First-principles data

Formula & Symmetry & Method & Remark & Alloy formation enthalpy from the C2 parent compounds Cu2CdSiSe2Te2 and Cu2CdGeSe2Te2 [meV atom⁻¹] \\
\hline
Cu4Cd2SiGeSe4Te4 & P1 & DFT (LDA) & doubtful: it includes the strain energy of another functional's geometry & 1.119 \\